{"compound": "V4Mo4Cr", "space_group": "I4/mmm, no. 139", "method": "DFT-PBEsol", "min. optical phonon freq. at Γ (imag. as negative) [cm^-1]": 156.1}
{"compound": "MgSc2Ge2", "space_group": "P4/mbm, no. 127", "system": "neutral C interstitial, 30 atoms/cell", "method": "v2-sregTM", "electronic DOS in a window of about ±0.4 eV centered on the Fermi energy [states/eV per atom]": 0.361}
{"compound": "ZnAl2Se3Te", "space_group": "P1", "system": "Cu substituting for Zn, 1 in 5", "method": "DFT (r2SCAN)", "calculated largest eigenvalue gap in the neighborhood of the Fermi level [eV]": 2.094, "calculated energy gap between occupied and unoccupied states [eV]": 0.192}
{"compound": "Zr4CuC2N", "space_group": "R-3m", "system": "(11-20) surface, 6.6 Å film", "method": "MACE-MPA-0 (machine-learned potential)", "γ_surf [J/m^2]": 2.2}
{"compound": "Na2TlPO4", "space_group": "I-42m", "system": "(100) surface, 14.1 Å film", "method": "HISS+SOC", "calculated minimum vertical band gap [eV]": 3.675}
{"compound": "Zr2TiVN4", "space_group": "R3m", "method": "PET-OMAD-S (machine-learned potential)", "elastic stiffness c44 [GPa]": 182.7, "ν (Hill average)": 0.270, "aggregate compressional wave velocity V_P [km s⁻¹]": 8.055, "isotropic aggregate V_S [km s⁻¹]": 4.523, "θ_D from elastic constants [K]": 688.7}
{"compound": "ordered Cd0.25Hg0.75S0.5Te0.5", "space_group": "Amm2, no. 38", "system": "neutral Hg on the Cd site, vs. pure elements, 32 atoms/cell", "method": "DFT (r2SCAN)", "formation enthalpy [eV]": 0.9}
{"compound": "SnSi5C3Ge3", "space_group": "Pmm2, no. 25", "system": "P-on-C substitution (site 1 of 3), 1 out of 12", "method": "DFT-PBEsol", "ΔE_sub [eV]": -0.9}
{"compound": "PdFe4Ni2", "space_group": "P-1, no. 2", "method": "DFT (r2SCAN)", "electronic DOS in a window of about ±0.4 eV centered on the Fermi energy [states/eV per atom]": 0.697, "spin polarization near E_F [%]": -62.56, "maximum local spin moment [Bohr magnetons]": 3.047}
{"compound": "Rh2Pt5", "space_group": "C2/m, no. 12", "system": "(001) facet, 12.2 Å thick film", "method": "OFR2", "work function Φ [eV]": 5.2}
{"compound": "LaBiO2Br2", "space_group": "P4mm, no. 99", "method": "DFT-PBEsol", "mean atomic volume [Å³/atom]": 21}
{"compound": "γ-TaNO", "method": "DFT (r2SCAN)", "remark": "doubtful", "effective mass of electrons [m_e]": 1.19}
{"compound": "Zr4N5", "space_group": "C2/m, no. 12", "system": "(001) facet, 13.6 Å thick film", "method": "hybrid DFT (HSE06)", "remark": "doubtful: it includes the strain energy of another functional's geometry", "γ_surf [J/m^2]": 1.4}
{"compound": "Ba3LaAg4", "space_group": "P4/mmm, no. 123", "system": "neutral native La interstitial, 32 atoms/cell", "method": "DFT-PBEsol", "electronic DOS in a window of about ±0.4 eV centered on the Fermi energy [states/eV per atom]": 0.835}
{"compound": "Ir2CoGe4", "space_group": "C2/m, no. 12", "system": "(110) facet, 9.8 Å thick film", "method": "DFT (r2SCAN)", "average nearest-neighbor distance ⟨d_NN⟩ [Å]": 2.326, "slab thickness between the outermost nuclei [Å]": 9.035, "shortest interatomic distance [Å]": 2.254}
{"compound": "2H-tantalum(IV) sulfide", "system": "Bi-on-Ta substitution, Bi doping level: 5.56%", "method": "DFT (r2SCAN)", "remark": "doubtful: the cells may differ in a second way, such as a distortion that only some of them made, so their differences needn't come from the stated change", "electronic DOS in a window of about ±0.4 eV centered on the Fermi energy [states/eV per atom]": 0.489}